monoclinic C1 P2 S3 Y6 (C2/m) by DFT-r2SCAN → minimum distance from S to its nearest neighbors 2.762 angstrom, longest S–neighbour distance in the first coordination sphere 2.980 angstrom
monoclinic C₂₀H₈N₂S₄ (P2₁) by rVV10 → minimum distance from S to its nearest neighbors 1.738 angstrom, longest S–neighbour distance in the first coordination sphere 1.746 angstrom
monoclinic elemental sulfur (P2₁/c) by r2SCAN+D3(BJ) → minimum distance from S to its nearest neighbors 1.974 angstrom, longest S–neighbour distance in the first coordination sphere 2.199 angstrom
Pt3SSe3Te2 (Cm) by DFT-PBEsol → minimum distance from S to its nearest neighbors 2.382 angstrom, longest S–neighbour distance in the first coordination sphere 2.432 angstrom
monoclinic Au1 Cd1 K1 S2 (P2/c), +1% axial strain in the [100] direction by DFT-HSE06 (remark: doubtful: two programs disagree under PBEsol) → minimum distance from S to its nearest neighbors 2.309 angstrom
monoclinic S2 Se4 Sn2 Zr1 (Cm) by HSE06+D3 → minimum distance from S to its nearest neighbors 2.539 angstrom, longest S–neighbour distance in the first coordination sphere 2.667 angstrom
monoclinic Pt3 S3 Se1 Te4 Ti1 (Cm) by r2SCAN+D3(BJ) → minimum distance from S to its nearest neighbors 2.357 angstrom, longest S–neighbour distance in the first coordination sphere 2.450 angstrom
monoclinic O5 Pd1 S2 (C2/c) by rev-vdW-DF2 → minimum distance from S to its nearest neighbors 1.517 angstrom, longest S–neighbour distance in the first coordination sphere 1.700 angstrom
monoclinic B2 O9 S2 (C2) by HSE06+D3 → minimum distance from S to its nearest neighbors 1.391 angstrom, longest S–neighbour distance in the first coordination sphere 1.502 angstrom
LiS8 (Cm) by DFT-r2SCAN → minimum distance from S to its nearest neighbors 1.876 angstrom, longest S–neighbour distance in the first coordination sphere 1.907 angstrom
α-silver antimony disulfide (C2/c) by DFT-r2SCAN → minimum distance from S to its nearest neighbors 2.389 angstrom, longest S–neighbour distance in the first coordination sphere 2.633 angstrom
monoclinic C₂₈H₁₆S₂ (P2₁/c) by r2SCAN+D3(BJ) → minimum distance from S to its nearest neighbors 1.743 angstrom, longest S–neighbour distance in the first coordination sphere 1.744 angstrom
monoclinic In3 La2 S6 Y1 (C2/m) by DFT-HSE06 → minimum distance from S to its nearest neighbors 2.755 angstrom, longest S–neighbour distance in the first coordination sphere 3.352 angstrom
monoclinic Ag2 Ba2 In1 S2 Se4 Y1 (C2/m) by DFT-HSE06 → minimum distance from S to its nearest neighbors 2.542 angstrom, longest S–neighbour distance in the first coordination sphere 3.137 angstrom
monoclinic ordered AgTaSe₂.₅S₀.₅ (Cm) by DFT-r2SCAN → minimum distance from S to its nearest neighbors 2.542 angstrom, longest S–neighbour distance in the first coordination sphere 2.695 angstrom
monoclinic ordered CuVSe₁.₅S₁.₅ (Pm), +1.5% axial strain in the [001] direction by r2SCAN+D3(BJ) (remark: doubtful) → minimum distance from S to its nearest neighbors 2.303 angstrom
monoclinic Cd3 S2 Te1 (Cm) by DFT-HSE06 → minimum distance from S to its nearest neighbors 2.530 angstrom, longest S–neighbour distance in the first coordination sphere 2.629 angstrom
monoclinic Cr2 S6 Ti1 (C2/m) by rVV10 → minimum distance from S to its nearest neighbors 2.363 angstrom, longest S–neighbour distance in the first coordination sphere 2.438 angstrom
monoclinic Pb1 S3 (P2₁/m) by r2SCAN+rVV10 → minimum distance from S to its nearest neighbors 1.888 angstrom, longest S–neighbour distance in the first coordination sphere 2.956 angstrom
monoclinic Ca1 Hg2 Mg1 S7 Zn3 (Cm) by DFT-HSE06 → minimum distance from S to its nearest neighbors 2.329 angstrom, longest S–neighbour distance in the first coordination sphere 2.703 angstrom